PBE+U run on Ni5Gd2B4 in #12 finished: net magnetization = 1.30 μB/atom
PBE+U run on Li2MgMnF7 in Ima2 finished: net magnetization = 0.36 μB/atom